Simulation summary

| Compound | Space group | Case | Theory | Remark | Maximum S²σ/τ at 300 K [×10¹⁰ W/(m K² s)] | Maximum S²σ/τ at 600 K [×10¹⁰ W/(m K² s)] | Maximum S²σ/τ at 900 K [×10¹⁰ W/(m K² s)] |
|---|---|---|---|---|---|---|---|
| MoGe2 | Pnma, No. 62 | electron transport | r2SCAN + SOC | The undoped crystal's own electrons and holes change the coefficient by 10 μV/K or more up to 10²⁰ per cm³ at 300 K, up to 10²⁰ at 600 K and up to 10²¹ at 900 K, and the second set's often at heavier doping and lower temperature too. Those values, of which some even have their sign reversed, hang on the overlap, and on giving electrons and holes the same relaxation time. HSE06 gives these bands no gap | 3.2 | 9.5 | 16 |